{"compound": "P at a Ru site of the [1-10] Σ9 (221) symmetric tilt grain boundary in RuAl with the CsCl structure", "system": "substituting for Ru 1.3 Å from the boundary plane, one solute atom per 0.80 nm²", "method": "r2SCAN meta-GGA", "remark": "not checked against measurements", "impurity segregation energy with respect to a substitutional lattice site in bulk RuAl (negative if bound) [eV]": -1.88}
{"compound": "Cl substituting for Ru at the coincidence interface of RuAl(110) with O-terminated α-quartz SiO2(0001)", "system": "one solute atom per 1.26 nm², matched at 10:6 surface cells, rotated by 0°, SiO2 strained by 1.1% and -1%", "method": "GGA-PBEsol", "remark": "not checked against measurements; an idealized interface, with no sites tried inside the SiO2; the partner has distorted; the interface was relaxed in a higher electronic state; the solute relaxes over 1 Å off that site", "minimum segregation energy over all sites, relative to a substitutional site in bulk RuAl (negative if bound) [eV]": -4.84}